Calculated properties

[r²SCAN] tetragonal LiRe2O6 in P4_2/mnm: volume = 10.1 Å³/atom
[HSEsol] orthorhombic MgInPTe in Pmn2_1: volume = 28.6 Å³/atom
[r²SCAN+rVV10] orthorhombic BePO3F in P222_1: density = 2.50 g/cm³, energy above competing phases = 5 meV/atom, cohesive energy = 5.59 eV/atom
[r²SCANh] Li5AuO4 in C2/m: volume = 10.0 Å³/atom